Q: What does r2SCAN+rVV10 give for a tetragonal Na2HgO2(110)/cubic InP(110) junction?
A: The interface separation energy is 0.563 J/m^2, the shortest nearest-neighbour distance across the interface is 2.20 angstrom and the interfacial dipole energy is -2.32 eV.

Task: estimate the r2SCAN+rVV10 result for an orthorhombic YBO3(100)/tetragonal CuGaSe2(103) junction.
Answer: interface separation energy 0.945 J/m^2, shortest nearest-neighbour distance across the interface 1.87 angstrom and interfacial dipole energy -1.60 eV